When the reaction O-H* + RuO4 → O-RuO3(OH)* on SiOCH model surface of methylated a-SiO$_2$ (2.8 Si-CH$_3$/nm², 1.4 OH/nm²) (1.45 nm² cell) is calculated with HSE06-D3(BJ)//r2SCAN+rVV10 (remark: r2SCAN+rVV10 missed its lab check on barriers; a lower, reacted state exists; one patch of a glass that a learned potential made; the slab may have a lower form), the surface reaction barrier starting from the adsorbed state is 1.54 eV.